First-principles data

With r2SCAN+rVV10, we obtain for a rearranged form of fluorinated α-Al2O3(1-102), with terminal F and bridging F, after adsorbing 4.9 HF per nm² (surface unit cell of 1.22 nm²) (remark: a rebuilt layer, which a real surface needn't reach) an E$_{vac}$(modified) − E$_{vac}$(unmodified), each relative to the potential deep in the slab of 0.14 eV.
Calculations on bare buckled-dimer Ge(100), p(2×2) cell, following iodine adsorption to 12.5 × 10¹⁴ cm⁻² (surface unit cell of 1.28 nm²) with RPBE//r2SCAN+rVV10 (remark: a lower structure may exist; a rebuilt layer, which a real surface needn't reach; r2SCAN+rVV10 missed its lab check on level shifts) yield an E$_{vac}$(modified) − E$_{vac}$(unmodified), each relative to the potential deep in the slab of 0.96 eV.
Calculations on initially bare rutile SnO2(110), after replacing 4.7 O per nm² by S (surface unit cell of 1.29 nm²) with rev-vdW-DF2//r2SCAN+rVV10 (remark: sensitive to the slab's thickness) yield an E$_{vac}$(modified) − E$_{vac}$(unmodified), each relative to the potential deep in the slab of -0.49 eV.
With RPBE//r2SCAN+rVV10, we obtain for the (11-20) face of 4H-SiC, initially bare, after uptake of 7.5 S per square nanometre (surface unit cell of 1.07 nm²) (remark: r2SCAN+rVV10 missed its lab check on level shifts) an E$_{vac}$(modified) − E$_{vac}$(unmodified), each relative to the potential deep in the slab of 0.25 eV.